Computed values

## zinc-blende GaP (space group F-43m), Co on Ga's site, charge -1, 3 unpaired electrons, no free-carrier scattering, 1e20 defects/cm³, 300 K, relaxation-time approximation
PBEsol (partly with r2SCAN force constants) + T-matrix and Boltzmann transport results
remark: the same calculation in r2SCAN missed its lab check on dopants that give free carriers; the defect's scattering is probably a little low; leaves out scattering by the defect's spin or reorientation; the change in the bonds probably reaches beyond the atoms calculated
frequency below which phonons carry 50% of the heat: 1.9 THz
mean free path below which phonons carry 50% of the heat: 720 nm

## 3C-SiC (space group F-43m), Ni substituting for Si, defect charge -1, spin moment 3 μB, concentration 1·10²⁰ cm⁻³, RTA solution at T = 300 K, neglecting scattering by free electrons and holes
PBEsol (partly with r2SCAN force constants) + T-matrix and Boltzmann transport results
remark: the same calculation in r2SCAN missed its lab check on dopants that give free carriers; the defect's scattering is probably a little low; leaves out scattering by the defect's spin or reorientation; may not be converged in the phonon mesh; from a small supercell, whose images affect the defect strongly
frequency below which phonons carry 50% of the heat: 2.9 THz
mean free path below which phonons carry 50% of the heat: 970 nm

## wurtzite AlN (space group P63mc), W substituting for Al, charge state +3, free-carrier scattering neglected, defect concentration 1 × 10²⁰ cm⁻³, T = 300 K, RTA
HSE06 (partly with r2SCAN force constants) + T-matrix and Boltzmann transport results
remark: the same calculation in r2SCAN missed its lab check on dopants that give free carriers; the defect's scattering is probably a little low
frequency below which phonons carry 50% of the heat: 5.5 THz
mean free path below which phonons carry 50% of the heat: 41 nm

## zinc blende Ge0.5Si0.5, Sb substituting for Ge, single-mode RTA at T = 300 K, ordered approximant, net defect charge +1 e, 1×10²⁶ defects/m³, e-ph scattering omitted
r2SCAN + T-matrix and Boltzmann transport results
remark: this method missed its lab check on dopants that give free carriers; the real, disordered material conducts heat much less well
frequency below which phonons carry 50% of the heat: 1.7 THz
mean free path below which phonons carry 50% of the heat: 880 nm

## Si-I, C substitutional, charge state 0, defect concentration 1×10²⁰ cm⁻³, T = 300 K, within the RTA
HSE06 (partly with r2SCAN force constants) + T-matrix and Boltzmann transport results
remark: the same calculation in r2SCAN missed its lab check
frequency below which phonons carry 50% of the heat: 1.9 THz
mean free path below which phonons carry 50% of the heat: 1300 nm

## bixbyite In2O3 (space group Ia-3), Mg substituting for In, 1 × 10²⁰ cm⁻³ defects in the -1 charge state on C2 indium sites, relaxation time approximation at 300 K, excluding phonon scattering by free carriers
HSE06 (partly with r2SCAN force constants) + T-matrix and Boltzmann transport results
remark: the same calculation in r2SCAN missed its lab check on dopants that give free carriers; the defect's scattering is probably a little low
frequency below which phonons carry 50% of the heat: 1.5 THz
mean free path below which phonons carry 50% of the heat: 120 nm

## diamond (C), Ir substitutional, charge state +1, free-carrier scattering neglected, defect concentration 1 × 10²⁰ cm⁻³, T = 300 K, RTA
HSE06 (partly with r2SCAN force constants) + T-matrix and Boltzmann transport results
remark: the same calculation in r2SCAN missed its lab check on dopants that give free carriers; from a small supercell, whose images affect the defect strongly
frequency below which phonons carry 50% of the heat: 14 THz
mean free path below which phonons carry 50% of the heat: 160 nm

## zinc blende InP, Be substituting for In, charge state -1, free-carrier scattering neglected, defect concentration 1 × 10²⁰ cm⁻³, T = 300 K, RTA
PBEsol (partly with r2SCAN force constants) + T-matrix and Boltzmann transport results
remark: the same calculation in r2SCAN missed its lab check on dopants that give free carriers; the defect's scattering is probably a little low
frequency below which phonons carry 50% of the heat: 1.2 THz
mean free path below which phonons carry 50% of the heat: 480 nm

## zinc blende GaAs, Sb substituting for Ga, charge state 0, defect concentration 1×10²⁰ cm⁻³, T = 300 K, within the RTA
r2SCAN + T-matrix and Boltzmann transport results
remark: this method missed its lab check; rough, as its electronic state depends on the k-points
frequency below which phonons carry 50% of the heat: 2.6 THz
mean free path below which phonons carry 50% of the heat: 61 nm

## zinc blende ZnSe (space group F-43m), Sn substituting for Zn, charge state +2, free-carrier scattering neglected, defect concentration 1 × 10²⁰ cm⁻³, T = 300 K, RTA
PBEsol (partly with r2SCAN force constants) + T-matrix and Boltzmann transport results
remark: the same calculation in r2SCAN missed its lab check on dopants that give free carriers; the defect's scattering is probably a little low; the change in the bonds probably reaches beyond the atoms calculated
frequency below which phonons carry 50% of the heat: 1.1 THz
mean free path below which phonons carry 50% of the heat: 190 nm

## zinc blende BP, In substituting for B, charge state 0, defect concentration 1×10²⁰ cm⁻³, T = 300 K, within the RTA
r2SCAN + T-matrix and Boltzmann transport results
remark: this method missed its lab check
frequency below which phonons carry 50% of the heat: 5.8 THz
mean free path below which phonons carry 50% of the heat: 95 nm

## cubic BAs, Si substituting for As, charge state -1, free-carrier scattering neglected, defect concentration 1 × 10²⁰ cm⁻³, T = 300 K, RTA
r2SCAN + T-matrix and Boltzmann transport results
remark: this method missed its lab check on dopants that give free carriers
frequency below which phonons carry 50% of the heat: 3.9 THz
mean free path below which phonons carry 50% of the heat: 380 nm

## c-BN, P substituting for N, charge state 0, defect concentration 1×10²⁰ cm⁻³, T = 300 K, within the RTA
r2SCAN + T-matrix and Boltzmann transport results
remark: this method missed its lab check
frequency below which phonons carry 50% of the heat: 7.8 THz
mean free path below which phonons carry 50% of the heat: 390 nm

## alpha-Al2O3 (space group R-3c), Mo on Al's site, charge +3, no free-carrier scattering, 1e20 defects/cm³, 300 K, relaxation-time approximation
PBEsol (partly with r2SCAN force constants) + T-matrix and Boltzmann transport results
remark: the same calculation in r2SCAN missed its lab check on dopants that give free carriers; the defect's scattering is probably a little low; may not be converged in the phonon mesh
frequency below which phonons carry 50% of the heat: 3.8 THz
mean free path below which phonons carry 50% of the heat: 44 nm

## MgO (space group Fm-3m), Rh on Mg's site, charge +1, no free-carrier scattering, 1e20 defects/cm³, 300 K, relaxation-time approximation
r2SCAN + T-matrix and Boltzmann transport results
remark: this method missed its lab check on dopants that give free carriers; the defect's scattering is probably a little low
frequency below which phonons carry 50% of the heat: 6.3 THz
mean free path below which phonons carry 50% of the heat: 25 nm

## beta-Ga2O3, As substituting for O, As off-center from the threefold O site adjoining two tetrahedrally coordinated Ga, charge state -1, 1×10²⁰ defects cm⁻³, 300 K, BTE-RTA excluding scattering by free carriers
PBEsol (partly with r2SCAN force constants) + T-matrix and Boltzmann transport results
remark: the same calculation in r2SCAN missed its lab check on dopants that give free carriers; the defect's scattering is probably a little low
frequency below which phonons carry 50% of the heat: 1.9 THz
mean free path below which phonons carry 50% of the heat: 78 nm

## rutile GeO2 (space group P42/mnm), In on Ge's site, charge -1, no free-carrier scattering, 1e20 defects/cm³, 300 K, relaxation-time approximation
PBEsol (partly with r2SCAN force constants) + T-matrix and Boltzmann transport results
remark: the same calculation in r2SCAN missed its lab check on dopants that give free carriers; the defect's scattering is probably a little low
frequency below which phonons carry 50% of the heat: 3.8 THz
mean free path below which phonons carry 50% of the heat: 51 nm

## diamond-cubic Ge (space group Fd-3m), Al on Ge's site, charge -1, no free-carrier scattering, 1e20 defects/cm³, 300 K, relaxation-time approximation
PBEsol (partly with r2SCAN force constants) + T-matrix and Boltzmann transport results
remark: the same calculation in r2SCAN missed its lab check on dopants that give free carriers; the host's gap nearly or wholly closes in this functional
frequency below which phonons carry 50% of the heat: 1.2 THz
mean free path below which phonons carry 50% of the heat: 560 nm